formula; symmetry; case; theory; remark; enthalpy of formation [eV per atom]
Ba2In2O5; C2/m; -; LDA; doubtful: it includes the strain energy of another functional's geometry; -2.36
AlCoIrZr; F-43m; -; PBEsol; -; -0.72
RuNb2TiN4; Pmm2; -; r2SCAN+SOC; -; -0.96
SnZr2; I4/mcm; -; r2SCAN; -; -0.51
Al2In3SbTe6; C2/m; -; SevenNet-0 (machine-learned potential); -; -0.28
Al2Ga5InO12; P1; -; r2SCAN; doubtful: the cell isn't fully relaxed; -2.30
InGa5P5As; P3m1; -; r2SCAN; -; -0.47
AlAgSiS4; I-4; -; N12; -; -0.65
AuAsSe4; P-1; -; r2SCAN+D3(BJ); -; 0.02
chalcopyrite MgGeSb2; -; -; rev-vdW-DF2; doubtful: it includes the strain energy of another functional's geometry; -0.06
HfSe2IBr; C2; -; r2SCAN+D3(BJ)-ATM; -; -1.22
HgNaSbSe4; I-4; -; HSE06; -; -0.41
VNb2Ti2N5; P3m1; -; LDA; doubtful: it includes the strain energy of another functional's geometry; -1.87
Mg3BN3; P4/mmm; initial symmetry P4/mmm; PBEsol; -; -0.87
Cu4SnAs10; R3m; -; PBEsol; -; 0.08
B2Al4P5As; P3m1; -; optB86b-vdW; -; -0.28